{"formula": "amorphous In-Ga-O with In:Ga = 1:5", "case": "O atom (neighbours Ga at 1.95 Å (which has 4 O), Ga at 1.98 Å (5 O), Ga at 2.01 Å (5 O), Ga at 2.27 Å (5 O); 3.87 Å from the defect) at an O vacancy (charge +2; the missing O was bonded to 1 In and 2 Ga; nearest metals Ga at 2.4 Å, Ga at 2.6 Å, In at 2.6 Å, In at 3.0 Å and Ga at 3.1 Å)", "xc": "HSE06 ΔSCF on r²SCAN geometries", "remark": "not checked against measurements; a learned potential made the glass; includes a lasting rearrangement of the glass; without the cell's charged background, about 0.2 eV higher per unit of positive charge", "O 1s BE shift vs. mean O BE of the defect-free film [eV]": -0.04}
{"formula": "bare Ta(110) slab", "case": "N atom (in C6H14NSi; bonded to 2 C and Si) of reacted SiH3(NiPr2) (split into C6H14NSi (on Ta) and 3 × H (on Ta)), surface concentration Γ = 0.81 nm⁻²", "xc": "r²SCAN+rVV10", "remark": "other products may be lower", "shortest N–C bond length [Å]": 1.47, "longest N–C bond length [Å]": 1.48, "N–Si bond length [Å]": 1.71, "perpendicular height above the outermost heavy atom of the adsorbate-free substrate [Å]": 3.5}
{"formula": "C replacing O, plus added H, near the interface of an amorphous Al2O3 layer on amorphous InGaZn4O7", "case": "at a depth of 6.6 Å in amorphous InGaZn4O7 from interface 1", "xc": "HISS", "remark": "one site in one model; the glass itself may hold the carrier; the passivant doesn't stay bonded at the defect; includes a wider rearrangement of the stack; an unsure charge correction; its depth differs with its charge; the same calculation in HSE06 missed its lab check", "E(+5/+3) − EV, with EV of amorphous InGaZn4O7 [eV]": 2.82}
{"formula": "rutile GeO2", "sg": "P42/mnm", "case": "N on O's site next to N on O's site, in its lowest form at each charge", "xc": "hybrid DFT (HSE06)", "remark": "its two charges lie on unlike sites or axes; not checked against measurements", "trap level Et − Ev (2+/0) [eV]": 1.45, "shift per unit pressure of the (+2/0) defect level measured from the valence band edge, ET − EV [meV/GPa]": -25, "linear pressure coefficient of E_CBM − ε(+2/0) [meV/GPa]": 78}
{"formula": "gallium nitride", "case": "complex formed by interstitial fluorine and a manganese-for-gallium substitution, lowest-energy structure taken separately for each charge", "xc": "DFT (r2SCAN)", "remark": "not checked against measurements", "min eig(Pij), elastic dipole tensor, q = -1, EF − E_VBM = 0 (positive for expansion) [eV]": 8.0, "intermediate principal value of the force dipole tensor (elastic dipole, positive for dilation of the crystal) in the -1 charge state, EF at the valence band top [eV]": 10.7, "P1 in the -1 charge state for EF = Ev (elastic dipole principal values ordered P1 ≥ P2 ≥ P3, positive for dilatation of the crystal) [eV]": 14.2}
{"formula": "monoclinic ZrO2", "sg": "P21/c", "case": "Ca on Zr's site next to Ti on Zr's site, charge -2, atom: O with 1 Ti at 1.79 Å, 1 Zr at 2.16 Å and 1 Ca at 2.31 Å, 1.8 Å from the defect", "xc": "HSE06 ΔSCF on r²SCAN geometries", "remark": "such values missed their lab check", "ΔEB(O 1s) relative to the same site in the perfect lattice [eV]": -0.40, "O 1s BE shift referenced to the mean over O sites in the pristine host [eV]": -0.65}
{"formula": "amorphous In2O3", "case": "O atom (bonded to 4 In at 2.08 to 2.21 Å), pristine, quenched model 7", "xc": "LAK on r²SCAN geometries", "remark": "such values missed their lab check; a learned potential made the glass", "¹⁷O quadrupolar coupling constant C_Q [MHz]": -2.08}
{"formula": "niobium diboride", "sg": "P6/mmm", "case": "beryllium-for-boron substitution", "xc": "PBEsol on r²SCAN geometries", "remark": "not checked against measurements", "heat of solution of beryllium (references: bulk Be and bulk B) [eV]": 0.09}
{"formula": "RuCl2(CO)3* + Al* → RuCl(CO)3* + AlCl* step on the (0001) surface of Ru", "xc": "harmonic transition-state theory on optB88-vdW//rev-vdW-DF2", "remark": "the same calculation in rev-vdW-DF2 missed its lab check on barriers; a ligand is bound by another atom than usual", "300 °C reverse rate constant per site at unit coverages, log10(k/s⁻¹)": 2.5}
{"formula": "S diffusing outward at the Al-terminated γ-phase TiAl(110) surface", "case": "indices of the four-atom cell, 1.5 S atoms/nm², from its most stable site 2.15 to 5 Å deep to that up to 2.15 Å deep", "xc": "RPBE on rescaled rev-vdW-DF2 geometries", "remark": "not checked against measurements; metastable, as a structure with a displaced host atom lies lower", "effective barrier for the overall process, ZPE not included [eV]": 1.70}
{"formula": "monoclinic hafnia", "case": "complex formed by an yttrium-for-hafnium substitution and a silicon-for-hafnium substitution, charge 0, spin 1/2, about C1 symmetry, nucleus: Y with 7 O at 2.14 to 2.77 Å, part of the defect, 4.58 Å from the atom with the most spin", "xc": "PBEsol on HSE06 geometries", "remark": "a lower, rearranged state exists", "Voronoi spin population of the atom [electrons]": 0.005}
{"formula": "clean (10-10) surface of AlN", "case": "O atom (bonded to C, and to Al of the surface; O-C 1.33 Å, O-surface Al 1.77 Å; one of 2 alike) of intact adsorbed Mo(CO)6, surface concentration Γ = 1.08 nm⁻²", "xc": "PBEsol ΔSCF on r²SCAN+rVV10 geometries", "remark": "its lab check passed, but had no case like this; a bond of the surface opens", "O 1s binding energy (referenced to the vacuum level of the adsorbate-free surface, calibrated to one measured line) [eV]": 536.11}
{"formula": "niobium nitride", "sg": "P-6m2", "case": "zinc-for-nitrogen substitution", "xc": "DFT (r2SCAN)", "remark": "not checked against measurements", "solution energy of Zn relative to bulk Zn and N2 [eV]": 8.81}
{"formula": "amorphous Ga-Zn-O with Ga:Zn = 1:5", "case": "O atom (bonded to 1 Ga and 3 Zn; 3.79 Å from the defect) at an O vacancy holding one H (charge +1; as H on metal; the missing O was bonded to 1 Ga and 3 Zn; nearest metals Ga at 1.8 Å, Zn at 2.1 Å, Zn at 2.6 Å, Zn at 2.8 Å and Ga at 3.2 Å)", "xc": "DFT (r2SCAN)", "remark": "not checked against measurements; a learned potential made the glass; without the cell's charged background, about 0.2 eV higher per unit of positive charge; with the core hole its sign may differ", "O 1s binding energy shift in the initial-state approximation, relative to the O mean in the pristine film [eV]": 0.95, "initial-state O 1s core-level binding energy shift relative to the same atom in the defect-free structure [eV]": 0.16}
{"formula": "silver", "sg": "Fm-3m", "case": "silver vacancy diffusion, diffusion of a constituent element", "xc": "optB86b-vdW on r²SCAN geometries", "intrinsic diffusion activation energy (equilibrium vacancies) [eV]": 1.59}
{"formula": "SiO2 on GaN(1-100)", "case": "Si atom (bonded to 3 O at 1.59 to 1.85 Å and 1 Ga at 2.51 Å; 1.8 Å from the defect's centre; 0.9 Å into the amorphous SiO2 from the interface) at an N vacancy (charge +1; 0.6 Å into the GaN from the interface) in a stack", "xc": "PBEsol ΔSCF on HSE06 geometries", "remark": "atoms' shifts narrowly missed their lab check; one small model of the interface; atoms move off their sites; the frozen core made Si's shifts 12% too large in test molecules", "XPS binding-energy shift of Si 2p from the same atom's defect-free value [eV]": 0.77, "initial-state contribution to the Si 2p core-level shift relative to the same atom without the defect [eV]": 1.33, "final-state (screening) contribution to the Si 2p binding energy shift relative to the same atom in the defect-free structure [eV]": -0.56}
{"formula": "β-Ga2O3", "sg": "C2/m", "case": "P on O's site, on the O site with 4 Ga neighbours at a mean 2.01 Å, net spin 0 μB at charge +5 and 1 μB at charge +4", "xc": "r²SCAN + one-dimensional multiphonon theory with HSE06 coupling", "remark": "it has rearranged away from the named sites; the same atoms are lower as another defect; one charge is never the lowest (negative U); an unsure charge correction; from an extrapolated curve; near or past the s-wave limit, so it only shows fast capture; such values missed their lab check badly, and real capture can be far faster", "electron capture cross-section σn at 300 K via direct multiphonon emission, defect charge q = +5 before capture [cm²]": 5.4e-14}
{"formula": "Mo3Al", "sg": "Pm-3n", "case": "Ti on Mo's site, rich limits set by the pure elements or spontaneous vacancies, ignoring other compounds", "xc": "RPBE on r²SCAN geometries", "remark": "not checked against measurements", "Ti impurity formation energy in the Mo-rich limit, referenced to bulk Ti [eV]": -0.36, "Ti impurity formation energy in the Al-rich limit, referenced to bulk Ti [eV]": -0.66}
{"formula": "bare (0001) β-Si3N4", "case": "C atom (bonded to 3 H and C; 3.5 Å above the adsorbate-free surface's top heavy atom; one of 3 alike) of intact adsorbed Si(OEt)4, surface concentration Γ = 0.67 nm⁻²", "xc": "r²SCAN+rVV10", "remark": "the surface is metastable, as it has a lower form; partly dissociated, with a bond stretched by over 18%", "C–H bond length [Å]": 1.09, "bond length d(C-C) [Å]": 1.51}
{"formula": "reaction Si2H6* + F* → SiH3SiH2* + HF* on Si-terminated PtSi(011) (axes b < a < c) precovered with 5.1 F per nm²", "case": "lateral cell area: 1.58 nm²", "xc": "r²SCAN+rVV10//rev-vdW-DF2", "remark": "the same calculation in rev-vdW-DF2 missed its lab check on clean surfaces' barriers; the surface itself rearranges; only an estimate, as no saddle converged; the clean surface's value is doubtful", "TS energy shift, covered minus clean surface, gas-referenced [eV]": 1.72}
{"formula": "aqueous-phase rupture of the Nb–N linkage in NbO(OH)2-NHNbO(OH)2, a molecular model of surface-oxidised niobium nitride, by water alone", "case": "hydrolysis pathway, in pure water, 3 extra water molecules treated explicitly", "xc": "PBE0-D3(BJ)/SMD//B3LYP-D4", "remark": "this method missed its lab check; the change with temperature is unreliable; the metal has fewer neighbors than in many solids, so may react far more easily than its film; the metal may hold too few waters; ωB97M-V's barriers on metals are below measured ones; forms with a further bridge, which can be much lower, were left out", "log10 k (Eyring, per bond, k in s⁻¹, 80 °C, pure water)": 9.1, "log10 k (Eyring, per bond, k in s⁻¹, 160 °C, pure water)": 9.9}
{"formula": "non-crystalline In–Ga–Zn oxide with [In]:[Ga]:[Zn] = 3:1:1", "case": "O atom (bonded to 3 In and 1 Zn; 3.92 Å from the defect) at an O vacancy (charge +2; the missing O was bonded to 3 In; nearest metals In at 2.2 Å, In at 2.5 Å, In at 3.1 Å, Ga at 3.5 Å and In at 3.5 Å)", "xc": "DFT (r2SCAN)", "remark": "such values missed their lab check; a learned potential made the glass", "¹⁷O quadrupolar coupling constant C_Q [MHz]": -2.56, "asymmetry parameter of the nuclear quadrupole interaction": 0.33}
{"formula": "boron adatom on iridium (100)", "xc": "RPBE", "remark": "the same calculation in r2SCAN+rVV10 missed its lab check on barriers", "lowest hopping diffusion barrier [eV]": 1.651}
{"formula": "indium nitride", "case": "rhenium-for-indium substitution, μ_Re − μ_Re(elemental) = -0.07 eV, μ_In − μ_In(elemental) = 0 eV", "xc": "r²SCAN with HSE06 band edges", "remark": "an unsure finite-size correction; not checked against measurements", "E_f(q = +4, EF = E_VBM) [eV]": -3.18, "ΔHf (EF = E_VBM + Eg/2) [eV]": -1.83}
{"formula": "gaseous AlH2(NMe2)", "case": "name: (dimethylamido)dihydridoaluminium", "xc": "binary-encounter-Bethe (BEB) theory on G0W0 levels//ωB97X-D3(BJ)", "remark": "not checked against measurements", "electron kinetic energy at the ionisation cross-section peak (E_peak) [eV]": 68}
{"formula": "the reaction 5 Ti(CH3)2Cp2(g) + 13 SiH3N(CH3)2(g) → Ti5Si3(s) + 10 cyclo[CH(SiH3)CHCHCHCH](g) + 13 CH3NCH2(g) + 5 C2H4(g) + 16 H2(g)", "xc": "ωB97M-V with measured sublimation enthalpies and rev-vdW-DF2's formation energy of the solid", "remark": "this method missed its lab check", "ΔH(298 K) of reaction [eV]": 23.06}
{"formula": "Ti at the coincidence interface of Mo(110) with two sheets of graphene", "case": "one solute atom per 1.12 nm², matched at 16:22 surface cells, rotated by 6.2°, graphene strained by -0.1% and -2.6%", "xc": "r²SCAN+rVV10", "remark": "not checked against measurements; an idealized interface, with no sites tried inside the graphene", "ΔE_seg for the most stable segregation site, bulk Mo substitutional reference (negative = attractive) [eV]": -0.60}
{"formula": "4H-silicon carbide", "case": "complex formed by a titanium-for-silicon substitution and a scandium-for-silicon substitution, 4H polytype, charge 0, spin 1/2, on the quasi-cubic site of Si and the quasi-cubic site of Si, about C1 symmetry, nucleus: C with 4 Si at 1.90 to 1.93 Å, 3.19 Å from the atom with the most spin", "xc": "r²SCAN on HSE06 geometries", "Voronoi spin population of the atom [electrons]": 0.030}
{"formula": "intermediate in the aqueous cleavage of the Si-O bond of Si-OH at a corner of the cube Si8O12, whose other corners bear H (a cluster model of SiO2) by water (helped by H3PO4)", "case": "3 further explicit waters, etchant at 1 mol/L, associative path; at this point: adduct", "xc": "B3LYP-D4/C-PCM", "remark": "a structure keeps a stray imaginary mode", "Si–O distance to the leaving group [Å]": 1.947}
{"formula": "monolayer α-In2Se3-type In2SeTe2 whose planes run Se, In, Te, In, Te from the bottom", "case": "reversed state with the fourfold cation uppermost, in-plane lattice held at the polar value, polar state having the fourfold cation beneath", "xc": "DFT (r2SCAN)", "remark": "not checked against measurements", "VBM energy with the top-side vacuum level set to zero [eV]": -4.794, "conduction-band minimum (CBM) measured from the upper-surface vacuum level [eV]": -3.825}
{"formula": "A-lanthana", "case": "complex formed by an oxygen vacancy and a hafnium-for-lanthanum substitution, charge -2, spin 3/2, on the O site with 4 La at a mean 2.39 Å, about C3v symmetry, nucleus: O with 4 La at 2.35 to 2.42 Å, 2.39 Å from the atom with the most spin, mean of 6 alike", "xc": "PBEsol on HSE06 geometries", "remark": "the ground state is unsure", "¹⁷O A_iso [MHz]": -0.12, "electron–nuclear dipolar coupling constant T for ¹⁷O (A∥ = A_iso + 2T) [MHz]": -0.59, "eQV_zz/h at the ¹⁷O nucleus [MHz]": 0.60, "Voronoi spin population of the atom [electrons]": 0.048}
{"formula": "single Rh adatom on TiN(111), with a full layer of O in the places of the next N, and H on one O in three", "xc": "r²SCAN+rVV10", "remark": "this method missed its lab check on metal adatoms; a lower site may have been missed; an idealized termination; one such structure, met by chance", "adsorption energy relative to the gas-phase atom after incorporation into or restructuring of the surface [eV]": -4.497}